First-principles data

Pt in Fm$\bar{3}$m, freestanding 1.72-nm-diameter nanowire oriented along the [110] direction, temperature 300 K, axial current flow, 43 atoms in the 1D unit cell; RPBE on rescaled PBEsol geometries (remark: not checked against measurements; the k-mesh may miscount a channel); ballistic conductance: 40.9 G₀; conductance per unit cross-section in the ballistic limit: 1.31 ×10¹⁵ S/m²; Sharvin conductance per unit area relative to the bulk value: 0.651; conductivity relative to bulk at the same constant relaxation time: 0.434
W in Im$\bar{3}$m, freestanding 0.43-nm-diameter nanowire oriented along the [110] direction, temperature 300 K, axial current flow, 4 atoms in the 1D unit cell; r2SCAN (remark: not checked against measurements); ballistic conductance: 3.00 G₀; conductance per unit cross-section in the ballistic limit: 1.63 ×10¹⁵ S/m²; Sharvin conductance per unit area relative to the bulk value: 2.06; conductivity relative to bulk at the same constant relaxation time: 1.48
CoSi$_2$ in Fm$\bar{3}$m, freestanding 1.64-nm-diameter nanowire oriented along the [100] direction, 90 atoms per unit cell, composition Co$_{30}$Si$_{60}$, T = 300 K, transport along the wire axis; PBEsol on rescaled r2SCAN geometries (remark: not checked against measurements; partly reconstructed from the ideal cut; the k-mesh may miscount a channel); ballistic conductance at -0.2 eV relative to the Fermi level: 12.1 G₀; ballistic conductance at -0.1 eV relative to the Fermi level: 9.99 G₀; ballistic conductance at +0.1 eV relative to the Fermi level: 9.04 G₀; ballistic conductance at +0.2 eV relative to the Fermi level: 7.61 G₀
Ir in Fm$\bar{3}$m, freestanding 0.57-nm-diameter nanowire oriented along the [111] direction, temperature 300 K, axial current flow, 12 atoms in the 1D unit cell; r2SCAN (remark: not checked against measurements; magnetic here, unlike the bulk, perhaps spuriously; functionals differ widely on its moments); ballistic conductance: 2.13 G₀; conductance per unit cross-section in the ballistic limit: 0.644 ×10¹⁵ S/m²; Sharvin conductance per unit area relative to the bulk value: 0.341; conductivity relative to bulk at the same constant relaxation time: 0.105; ratio of majority-spin to total ballistic conductance: 48 %
Cu in Fm-3m, free-standing 0.85 nm diameter [111] nanowire, 31 atoms per repeat, 300 K, current along the wire; PBEsol on rescaled r2SCAN geometries (remark: not checked against measurements); ballistic conductance: 8.38 G₀; conductance per unit cross-section in the ballistic limit: 1.14 ×10¹⁵ S/m²; Sharvin conductance per unit area relative to the bulk value: 1.02; conductivity relative to bulk at the same constant relaxation time: 0.596
CuAl$_2$ in I4/mcm, freestanding 1.35-nm-diameter nanowire oriented along the [110] direction, 84 atoms per unit cell, composition Al$_{56}$Cu$_{28}$, T = 300 K, transport along the wire axis; RPBE on rescaled r2SCAN geometries (remark: not checked against measurements; the k-mesh may miscount a channel); ballistic conductance: 8.68 G₀; conductance per unit cross-section in the ballistic limit: 0.454 ×10¹⁵ S/m²; Sharvin conductance per unit area relative to the bulk value: 0.515; conductivity relative to bulk at the same constant relaxation time: 0.207
PtAl in P213, free-standing 0.87 nm diameter [100] nanowire, 20 atoms per repeat, as Al10Pt10, 300 K, current along the wire; PBEsol + non-self-consistent spin-orbit coupling on rescaled r2SCAN geometries (remark: not checked against measurements); ballistic conductance: 2.15 G₀; conductance per unit cross-section in the ballistic limit: 0.281 ×10¹⁵ S/m²; Sharvin conductance per unit area relative to the bulk value: 1.42; conductivity relative to bulk at the same constant relaxation time: 0.692
VSi$_2$ in P6$_2$22, freestanding 0.48-nm-diameter nanowire oriented along the [0001] direction, 9 atoms per unit cell, composition V$_3$Si$_6$, T = 300 K, transport along the wire axis; PBEsol on rescaled r2SCAN geometries (remark: not checked against measurements; partly reconstructed from the ideal cut; functionals differ widely on its moments); ballistic conductance at -0.2 eV relative to the Fermi level: 1.00 G₀; ballistic conductance at -0.1 eV relative to the Fermi level: 1.00 G₀; ballistic conductance at +0.1 eV relative to the Fermi level: 1.42 G₀; ballistic conductance at +0.2 eV relative to the Fermi level: 1.91 G₀
Ta in Im$\bar{3}$m, freestanding 0.75-nm-diameter nanowire oriented along the [111] direction, temperature 300 K, axial current flow, 7 atoms in the 1D unit cell; RPBE on rescaled r2SCAN geometries (remark: not checked against measurements; functionals differ widely on its moments); ballistic conductance at -0.2 eV relative to the Fermi level: 4.12 G₀; ballistic conductance at -0.1 eV relative to the Fermi level: 6.34 G₀; ballistic conductance at +0.1 eV relative to the Fermi level: 9.01 G₀; ballistic conductance at +0.2 eV relative to the Fermi level: 10.9 G₀
Au in Fm$\bar{3}$m, freestanding 1.52-nm-diameter nanowire oriented along the [110] direction, temperature 300 K, axial current flow, 30 atoms in the 1D unit cell; PBEsol on rescaled r2SCAN geometries (remark: not checked against measurements); ballistic conductance at -0.2 eV relative to the Fermi level: 22.1 G₀; ballistic conductance at -0.1 eV relative to the Fermi level: 21.6 G₀; ballistic conductance at +0.1 eV relative to the Fermi level: 21.2 G₀; ballistic conductance at +0.2 eV relative to the Fermi level: 20.8 G₀
TiSi$_2$ in Fddd, freestanding 0.47-nm-diameter nanowire oriented along the [100] direction, a shortest and c longest, Ti$_2$Si$_4$ per period, 6 atoms in total, 300 K, current parallel to the wire; r2SCAN (remark: not checked against measurements; partly reconstructed from the ideal cut; magnetic here, unlike the bulk, perhaps spuriously; another spin state competes); ballistic conductance at -0.2 eV relative to the Fermi level: 0.945 G₀; ballistic conductance at -0.1 eV relative to the Fermi level: 0.0803 G₀; ballistic conductance at +0.1 eV relative to the Fermi level: 0.0709 G₀; ballistic conductance at +0.2 eV relative to the Fermi level: 0.880 G₀
TaAs in I4$_1$md, freestanding 0.6-nm-diameter nanowire oriented along the [110] direction, 8 atoms per unit cell, composition Ta$_4$As$_4$, T = 300 K, transport along the wire axis; PBEsol on rescaled r2SCAN geometries (remark: not checked against measurements; partly reconstructed from the ideal cut); ballistic conductance at -0.2 eV relative to the Fermi level: 3.04 G₀; ballistic conductance at -0.1 eV relative to the Fermi level: 3.00 G₀; ballistic conductance at +0.1 eV relative to the Fermi level: 2.99 G₀; ballistic conductance at +0.2 eV relative to the Fermi level: 2.81 G₀